When the reaction Ru(tmm)(CO)2* → Ru(tmm)(CO)* + CO* on Ru(10-15) (tmm: trimethylenemethane) is calculated with optB88-vdW//rev-vdW-DF2 (remark: the same calculation in rev-vdW-DF2 missed its lab check), the activation barrier from the adsorbed reactant is 0.12 eV.